| Formula | Space group | Case | Theory | Result |
|---|---|---|---|---|
| Pb3Sn2HgS6 | C2/m | - | vdW-DF2 | me* 0.24 m_0 |
| NbSe2Cl2 | - | sheet, +2% uniaxial strain in its plane, at right angles to a shortest lattice vector | PBEsol | E_vac − E_VBM 5.2 eV |